Crystal, Space group, Functional, Resistivity from phonons at 300 K (along c) [μΩ cm]
Cu2Pt3La, P6/mmm, r²SCAN, 14.36